First-principles data

| compound | space group | system | method | remark | result |
|---|---|---|---|---|---|
| Co4As4Te3Se | R3 | on the lattice of Ir4As4Te3Se | r2SCAN | - | computed E_g^dir 0.758 eV |
| B₂BaBe₂F₂O₆Zn | P3̄, #147 | at 4 GPa | r2SCAN | doubtful | directional harmonic mean hole mass ⟨1/m_h*⟩⁻¹ 2.173 m₀ |